interface between Ga0.7Zr0.3O1.41N0.16 and GaN by DFT-r2SCAN (remark: a learned potential made the glass) => mass density of the insulator 5.002 g cm⁻³, optical dielectric constant of the insulator 3.871
amorphous Zn0.7Hf0.3O1.3 on 4H-SiC by DFT-r2SCAN (remark: a learned potential made the glass) => mass density of the insulator 6.991 g cm⁻³, optical dielectric constant of the insulator 4.045
interface between Hf0.7Nb0.3O2.15 and GaN by DFT-r2SCAN (remark: a learned potential made the glass) => mass density of the insulator 6.939 g cm⁻³, optical dielectric constant of the insulator 4.020
interface between Ga0.5Si0.5O1.5N0.17 and Si by DFT-r2SCAN (remark: a learned potential made the glass; this method failed its lab check) => mass density of the insulator 3.264 g cm⁻³, optical dielectric constant of the insulator 2.624
interface between Zr0.8Al0.2O1.9 and Ge by DFT-r2SCAN (remark: a learned potential made the glass; this method failed its lab check) => mass density of the insulator 4.822 g cm⁻³, optical dielectric constant of the insulator 4.134
interface between Si0.8Be0.2O1.8 and GaAs by DFT-r2SCAN (remark: a learned potential made the glass; this method failed its lab check) => mass density of the insulator 2.295 g cm⁻³, optical dielectric constant of the insulator 2.217
interface between Be2Y2O5 and GaN by DFT-r2SCAN (remark: a learned potential made the glass) => mass density of the insulator 4.353 g cm⁻³, optical dielectric constant of the insulator 3.491
interface between Be0.9Ga0.1O1.05 and GaN by DFT-r2SCAN (remark: a learned potential made the glass) => mass density of the insulator 2.756 g cm⁻³, optical dielectric constant of the insulator 2.711